DFT results

Q: What does r2SCAN give for Co2Mg3O6 [C2/m, monoclinic]?
A: The computed band-gap energy is 1.66 eV.

Task: estimate the r2SCAN result for PdNaH(110) surface [P4/mmm, tetragonal].
Answer: workfunction 3.23 eV

Q: What does r2SCAN give for the (100) surface of CaAgSi [Pnma]?
A: The workfunction is 2.41 eV.

Task: estimate the learned potential, on a structure that it relaxed and DFT didn't result for the (110) surface of SmPd2Pb [Fm-3m].
Answer: adsorption energy of atomic carbon with the structure optimized and evaluated by a machine-learning potential 2.97 eV, MLIP adsorption energy of CH3 (MLIP-relaxed structure) 0.56 eV and ΔE_ads(C) − ΔE_ads(CH3) (MLIP energies, MLIP-relaxed geometry) 2.42 eV